Compound; Symmetry; System; Theory; Remark; Result
C; Fmmm; sheet, 2 layers; rVV10; -; "mean nearest-neighbour (NN) spacing 1.426 angstrom; distance between the outermost atomic planes 3.429 angstrom; mean interlayer distance 3.429 angstrom"
Sr3Fe2O5; Immm; (010) surface, 3.8 Å film; DFT-PBEsol; -; "mean nearest-neighbour (NN) spacing 2.059 angstrom; slab thickness between the outermost nuclei 2.872 angstrom; separation of the closest pair of atoms 1.856 angstrom"
α-SnSe; -; free-standing 2D crystal, 1 monolayer; rev-vdW-DF2; -; "mean nearest-neighbour (NN) spacing 2.722 angstrom; distance between the outermost atomic planes 2.804 angstrom; a-axis lattice constant 4.269 angstrom; b 4.345 angstrom"
ZrHfS₂Se₂; #10; free-standing 2D crystal, 1 monolayer; PBE+D3(BJ); -; "mean nearest-neighbour (NN) spacing 2.586 angstrom; distance between the outermost atomic planes 3.252 angstrom; a-axis lattice constant 3.689 angstrom; b 6.370 angstrom"
alpha-cristobalite SiO₂; #92; (001) surface, film 7.0 angstroms in thickness; DFT-PBEsol; -; "mean nearest-neighbour (NN) spacing 1.584 angstrom; slab thickness between the outermost nuclei 6.067 angstrom; separation of the closest pair of atoms 1.520 angstrom"
PbBr₂; #186; free-standing 2D crystal, 1 monolayer; rev-vdW-DF2; -; "mean nearest-neighbour (NN) spacing 3.057 angstrom; distance between the outermost atomic planes 3.418 angstrom; a-axis lattice constant 4.390 angstrom"
Ni₂GeSi; #11; (010) surface, film 6.8 angstroms in thickness; DFT-PBE; -; "mean nearest-neighbour (NN) spacing 2.283 angstrom; slab thickness between the outermost nuclei 5.286 angstrom; separation of the closest pair of atoms 2.249 angstrom"
WNbSe₄; #59; free-standing 2D crystal, 2 monolayers; PBE+D3(BJ); -; "mean nearest-neighbour (NN) spacing 2.548 angstrom; distance between the outermost atomic planes 9.783 angstrom; mean interlayer distance 6.327 angstrom"
W₂GeSi₃; #74; (001) surface, film 4.0 angstroms in thickness; DFT-PBE; -; "mean nearest-neighbour (NN) spacing 2.520 angstrom; slab thickness between the outermost nuclei 2.772 angstrom; separation of the closest pair of atoms 2.439 angstrom"
Fe₃Re; #194; (101̄0) surface, film 8.7 angstroms in thickness; DFT-PBEsol; doubtful; "mean nearest-neighbour (NN) spacing 2.410 angstrom; slab thickness between the outermost nuclei 7.030 angstrom; separation of the closest pair of atoms 2.365 angstrom"
Ni₂YB₂C; #139; (100) surface, film 5.3 angstroms in thickness; DFT-PBE; -; "mean nearest-neighbour (NN) spacing 1.833 angstrom; slab thickness between the outermost nuclei 3.739 angstrom; separation of the closest pair of atoms 1.451 angstrom"
CuTi; -; film, in (001) orientation,, approximately 12 Å thick, with Ni on the outermost Ti sites; DFT-PBE; -; "mean nearest-neighbour (NN) spacing 2.476 angstrom; distance between the outermost atomic planes 9.437 angstrom; distance from a substituent to the closest unsubstituted atom of the slab 2.397 angstrom"
Co2HfSi2; I4/mmm; (100) surface, 7.4 Å film; DFT-PBEsol; -; "mean nearest-neighbour (NN) spacing 2.315 angstrom; slab thickness between the outermost nuclei 5.860 angstrom; separation of the closest pair of atoms 2.177 angstrom"
B1 HfN; -; (001) surface, film 6.7 angstroms in thickness; DFT-PBEsol; -; "mean nearest-neighbour (NN) spacing 2.195 angstrom; slab thickness between the outermost nuclei 4.699 angstrom; separation of the closest pair of atoms 2.129 angstrom"
Li2ClI; R-3m; (11-20) surface, 6.0 Å film; DFT-PBE; -; "mean nearest-neighbour (NN) spacing 2.584 angstrom; slab thickness between the outermost nuclei 4.440 angstrom; separation of the closest pair of atoms 2.417 angstrom"
AlGa₂InP₄; #8; (010) surface, film 7.9 angstroms in thickness; DFT-PBE; -; "mean nearest-neighbour (NN) spacing 2.380 angstrom; slab thickness between the outermost nuclei 6.652 angstrom; separation of the closest pair of atoms 2.340 angstrom"